diamond cubic silicon [Fd-3m], defect pair of a substitutional zinc dopant and a substitutional indium dopant, charge 0, spin 1/2, about Cs symmetry, nucleus: Si with 3 Si at 2.32 to 2.36 Å and 1 In at 2.54 Å, 4.56 Å from the atom with the most spin, mean of 2 alike
functional: HSE
remark: the cell is far too small for this state; the isotropic part lacks core polarization
²⁹Si a_iso: -7.34 MHz
b(²⁹Si) (A∥ = a + 2b): -6.18 MHz